Crystal	Case	Functional	Remark	log10 of the rate constant in s⁻¹ from the adsorbed state at 400 °C	log10 of the rate constant in s⁻¹ from the adsorbed state at 600 °C	log10 of the rate constant in s⁻¹ from the adsorbed state at 800 °C	log10 of the rate constant in s⁻¹ from the adsorbed state at 1000 °C
H/Si(001)-(2×1), H-covered everywhere but the reaction site	reaction SiCl2(g) → SiCl2* (addition to dangling bonds; the Si atom bridges the two sites) at the two atoms of one dimer (bare Si and bare Si), 2.36 nm² cell	transition-state theory on HSE06-D3(BJ)//r2SCAN+rVV10 with a ωB97M-V cluster correction	r2SCAN+rVV10 missed its lab check on barriers; a lower path may exist	4.2	6.1	7.2	8.0